Computed values

Q: What does HSE03+SOC give for SnSTe (space group P63mc) (+2% uniaxial strain along [1-100])?
A: The electronic density of states near the Fermi level (within about 0.2 eV) is 0.158 states/eV per atom.

Task: estimate the HSE result for CaLaAu2 (space group Fm-3m).
Answer: heat of formation -0.80 eV per atom